DFT results

Within LDA, FePtAuCu (I$\bar{4}$m2, No. 119) is found to have a magnetic moment of 0.9 μB per atom.
Within HISS, TaFe$_2$Ni$_2$Zn (Imm2, No. 44) (1/1 SL) is found to have a magnetic moment of 1.1 μB per atom.
Within HSE06+D3(BJ), manganese disulfide (P6$_3$/mmc, No. 194) is found to have a magnetic moment of 1.0 μB per atom.
TaNbMn$_2$Ni$_4$ (P4/mmm, No. 123) (1/1 SL) was studied in r2SCAN, where its magnetic moment equals 0.7 μB per atom.
Mn$_2$FeIr$_2$CoGa$_2$ (P$\bar{4}$m2, No. 115) was studied in HSE06, where its magnetic moment equals 1.6 μB per atom.
Within LDA, Ta$_3$Fe$_2$ (I4/mmm, No. 139) is found to have a magnetic moment of 0.6 μB per atom.
GdNiSn (P6$_3$/mmc, No. 194) was studied in PBEsol, where its magnetic moment equals 2.3 μB per atom.
Within LDA, a 2D form of iron(II) chloride (2L, θ = 0°, Cl aligned over a deeper Cl atom) is found to have a magnetic moment of 1.3 μB per atom.
Within HSE06, a 2D form of MnSeTe is found to have a magnetic moment of 1.1 μB per atom.
FeCoC (P2/m) (1 + 1 superlattice) was studied in vdW-DF, where its magnetic moment equals 0.5 μB per atom.
Within PBEsol, CoCuAuNi$_2$ (P4mm, No. 99) (1/1 SL) is found to have a magnetic moment of 0.5 μB per atom.
Within r2SCAN, FeNiAu$_2$ (P4mm, No. 99) (remark: doubtful: it relaxed to a cell whose proportions differ from the given one's by over 8%) is found to have a magnetic moment of 1.0 μB per atom.